DFT results

Q: What does r²SCAN+D3(BJ) give for C₁₄H₁₈Au₂Cl₄N₂ (C2/m) (under biaxial strain of -0.75% in the (001) plane)?
A: The hole effective mass (harmonic mean over directions) is 1.339 m_e, the E_strain is 0.118 meV atom⁻¹ and the mean in-plane normal stress in the tension-positive convention is -0.231 GPa.

Task: estimate the rVV10 result for Kr (Fm-3m) (at 4.5 GPa) (remark: doubtful).
Answer: hole effective mass (harmonic mean over directions) 1.024 m_e

Q: What does r2SCAN meta-GGA give for Zn3SeTe2 (C222) (-0.75% biaxial strain in the (001) plane)?
A: The hole effective mass (harmonic mean over directions) is 0.328 m_e, the E_strain is 0.877 meV atom⁻¹ and the mean in-plane normal stress in the tension-positive convention is -0.712 GPa.

Task: estimate the optB88-vdW result for C₁₆H₁₆N₂S₄ (P-1) (at 4 GPa) (remark: doubtful).
Answer: hole effective mass (harmonic mean over directions) 5.045 m_e

Task: estimate the mBJ result for Ge₂N₂O (Cmc2₁) (uniaxial strain ∥ [010]: +1%) (remark: doubtful).
Answer: hole effective mass (harmonic mean over directions) 1.742 m_e

Q: What does DFT (PBEsol) give for rhombohedral CaO₄U?
A: The hole effective mass (harmonic mean over directions) is 1.692 m_e.

Task: estimate the GLLB-SC result for Br₂Cl₄Rb₂Te (I4/mmm) (uniaxial strain ∥ [110]: +0.8%).
Answer: hole effective mass (harmonic mean over directions) 1.548 m_e

Q: What does DFT (PBEsol) give for ScInSe3 (P21/m)?
A: The hole effective mass (harmonic mean over directions) is 0.388 m_e, the G_VRH is 13.75 GPa, the VRH-averaged elastic modulus E is 36.77 GPa, the isotropic Poisson ratio (VRH) is 0.337 and the speed of sound (longitudinal, polycrystalline) is 3.221 km s⁻¹.

Q: What does GFN1-xTB (tight binding) give for a 2D form of MoS₃SeW (+2% in-plane uniaxial strain perpendicular to the shortest lattice vector)?
A: The hole effective mass (harmonic mean over directions) is 1.221 m_e, the E_strain is 3.382 meV atom⁻¹ and the uniaxial stress as force per unit width (positive for tension) is 1.729 N/m.

Q: What does DFT (PBEsol) give for Ca₂Te₃Zn (Immm)?
A: The hole effective mass (harmonic mean over directions) is 0.252 m_e, the G_VRH is 12.56 GPa, the VRH-averaged elastic modulus E is 34.45 GPa, the isotropic Poisson ratio (VRH) is 0.371 and the speed of sound (longitudinal, polycrystalline) is 3.466 km s⁻¹.

Task: estimate the r2SCAN meta-GGA result for K2NiF4-type Ca₂GeO₄ (under biaxial strain of +0.75% in the (001) plane).
Answer: hole effective mass (harmonic mean over directions) 1.286 m_e, E_strain 0.879 meV atom⁻¹ and mean in-plane normal stress in the tension-positive convention 1.953 GPa

Q: What does DFT (PBEsol) give for Bi₅Ir₅Ta₄ (I-4) (keeping the Ta₄Ir₅Sb₅ lattice)?
A: The hole effective mass (harmonic mean over directions) is 0.665 m_e.

Task: estimate the DFT-LDA result for Cu₂O₂Sr (I4₁/amd) (uniaxial strain ∥ [110]: +0.75%).
Answer: hole effective mass (harmonic mean over directions) 0.749 m_e

Task: estimate the PBEsol+D3(BJ) result for CaI₆K₂Pb (Fm-3m) (remark: doubtful).
Answer: hole effective mass (harmonic mean over directions) 1.087 m_e

Task: estimate the OFR2 result for AgSc4AlSe8 (P-42m) (+2.4% uniaxial strain along [100]).
Answer: hole effective mass (harmonic mean over directions) 1.520 m_e

Q: What does HSE06 hybrid DFT give for O₈STeZn₂ (P-4m2) (remark: doubtful)?
A: The hole effective mass (harmonic mean over directions) is 6.086 m_e.